DFT results

Compound & Method & Remark & Segregation energy referenced to the identical defect in bulk WSi$_{2}$ (negative values favor segregation) [eV] \\
\hline
diffusion of the pair of substitutional As and a vacancy on Si sites along the (211) twin boundary in C11b WSi2 & DFT (PBEsol) & not checked against measurements & -0.87 \\